Simulation summary

Q: What does r2SCAN with HSE06 band edges give for antisite Zr on the Ba sublattice (Zr_Ba) in barium zirconium oxide (Ba3Zr2O7) (I4/mmm) (site 4e at 0 0 0.19) (remark: further charges may be stable)?
A: The emission bandwidth at 300 K for hole capture by a center of charge +1 is 0.67 eV.

Task: estimate the r2SCAN with HSE06 band edges result for interstitial O in NaCa2IO6 (P21/c).
Answer: PL band width W(300 K) for electron capture by the +1 state 0.68 eV

Q: What does r2SCAN with HSE06 band edges give for Mg vacancy in SrMg2N2 (P-3m1)?
A: The PL band width W(300 K) for electron capture by the -1 state is 0.45 eV.

Q: What does r2SCAN+rVV10 with HSE06 band edges give for interstitial Cu in Te (R-3) (remark: further charges may be stable)?
A: The PL band width W(300 K) for electron capture by the 0 state is 0.22 eV.